Task: estimate the r2SCAN result for a Ga atom (bonded to 4 O; 2.27 Å from the defect) at interstitial H (charge +1; as a hydroxyl; nearest metals Ga at 2.3 Å, Ga at 2.4 Å, Zn at 2.6 Å, Zn at 2.6 Å and Ga at 2.9 Å) in amorphous InGaZnO4 (remark: such values missed their lab check; a learned potential made the glass).
Answer: ⁷¹Ga quadrupolar coupling constant C_Q -11.1 MHz and ηQ 0.46